Computed values

Formula & Case & Functional & Remark & Result \\
\hline
gaseous NH2 & name: amino radical & ωB97X-D3(BJ) & - & distance between the central N atom and a coordinating H atom 1.028 Å; ∠H–N–H 103 degrees \\
pre-reaction complex of the gas-phase oxidative addition Ru(C6H6) + NH3 → RuH(C6H6)(NH2) & on the triplet surface & ωB97X-D3(BJ) & - & N–H distance (bond broken in the reaction) 1.01 Å; MBO of the N–H bond that breaks in the reaction 0.98; distance between the Ru and N atoms that become bonded in the reaction 2.23 Å; Ru-N Mayer bond order (bond formed by the reaction) 0.31; distance between the Ru and H atoms that become bonded in the reaction 2.76 Å; Ru-H Mayer bond order (bond formed by the reaction) 0.00 \\
pre-reaction complex of the gas-phase oxidative addition Ru(CO)4 + NH3 → RuH(NH2)(CO)4 & 2S+1 = 1 & ωB97X-D3(BJ) & - & N–H distance (bond broken in the reaction) 1.01 Å; MBO of the N–H bond that breaks in the reaction 0.97; distance between the Ru and N atoms that become bonded in the reaction 2.21 Å; Ru-N Mayer bond order (bond formed by the reaction) 0.37; distance between the Ru and H atoms that become bonded in the reaction 2.75 Å; Ru-H Mayer bond order (bond formed by the reaction) 0.00 \\
gaseous NH2Cl⁺ & doublet, cation of: chloroamine & ωB97X-D3(BJ) & - & distance between the central N atom and a coordinating H atom 1.022 Å; N–Cl interatomic distance 1.585 Å; Cl-N-H bond angle 119 degrees; ∠H–N–H 121 degrees \\
gaseous NHF⁻ & triplet, in loosely held pieces, anion of: fluorohydridonitrogen & ωB97X-D3(BJ) & - & N–H interatomic distance 1.097 Å; N–F interatomic distance 2.605 Å; F-N-H bond angle 0 degrees \\
transition state of the gas-phase oxidative addition MoCp2 + NH3 → MoH(NH2)Cp2 & singlet pathway & ωB97X-D3(BJ) & - & N···H separation in the bond undergoing cleavage 1.45 Å; Mayer bond order of the breaking N–H bond 0.38; Mo···N separation in the nascent bond 2.24 Å; Mayer bond order of the forming Mo-N bond 0.46; Mo···H separation in the nascent bond 1.72 Å; Mayer bond order of the forming Mo-H bond 0.51 \\
transition state of the gas-phase oxidative addition Rh(EtCp) + NH3 → RhH(EtCp)(NH2) & singlet pathway & ωB97X-D3(BJ) & - & N···H separation in the bond undergoing cleavage 1.38 Å; Mayer bond order of the breaking N–H bond 0.46; Rh···N separation in the nascent bond 2.03 Å; Mayer bond order of the forming Rh-N bond 0.51; Rh···H separation in the nascent bond 1.61 Å; Mayer bond order of the forming Rh-H bond 0.53 \\
vapor-phase conversion of CoCl2 into CoH(NH2)Cl2 via NH3 oxidative addition & - & ωB97X-D3(BJ) & a species has a lower, rearranged form; a species is a high-lying doublet, not what would really form & nitrogen–hydrogen distance across the broken bond in the product 1.99 Å; Mayer bond index for the cleaved N-H bond in the product 0.15; Co-N distance in the product (new bond) 1.71 Å; Co-N Mayer BO (bond formed, product) 1.24; Co-H distance in the product (new bond) 1.42 Å; Co-H Mayer BO (bond formed, product) 0.79 \\
the gas-phase oxidative addition PtCl2(CO) + NH3 → PtH(NH2)Cl2(CO) & - & ωB97X-D3(BJ) & - & nitrogen–hydrogen distance across the broken bond in the product 2.82 Å; Mayer bond index for the cleaved N-H bond in the product 0.09; Pt-N distance in the product (new bond) 1.90 Å; Pt-N Mayer BO (bond formed, product) 0.99; Pt-H distance in the product (new bond) 1.52 Å; Pt-H Mayer BO (bond formed, product) 0.89 \\
gaseous NHF2 & - & PBE0-D3(BJ) & - & N-H bond length (central atom to ligand) 1.026 Å; N-F bond length (central atom to ligand) 1.381 Å; intrinsic atomic orbital partial charge on the central nitrogen 0.11 e; q(N) of the central atom from Bader analysis 0.28 e \\
reactant complex of the gas-phase oxidative addition Ru(cymene) + NH3 → RuH(cymene)(NH2) & triplet; cymene: p-cymene & ωB97X-D3(BJ) & - & N–H distance (bond broken in the reaction) 1.01 Å; MBO of the N–H bond that breaks in the reaction 0.98; distance between the Ru and N atoms that become bonded in the reaction 2.23 Å; Ru-N Mayer bond order (bond formed by the reaction) 0.32; distance between the Ru and H atoms that become bonded in the reaction 2.75 Å; Ru-H Mayer bond order (bond formed by the reaction) 0.00 \\
the reactant complex of the gas-phase oxidative addition Ru(CO)3 + NH3 → RuH(NH2)(CO)3 & singlet & ωB97X-D3(BJ) & - & N–H distance (bond broken in the reaction) 1.02 Å; MBO of the N–H bond that breaks in the reaction 0.97; distance between the Ru and N atoms that become bonded in the reaction 2.20 Å; Ru-N Mayer bond order (bond formed by the reaction) 0.31; distance between the Ru and H atoms that become bonded in the reaction 2.70 Å; Ru-H Mayer bond order (bond formed by the reaction) 0.00 \\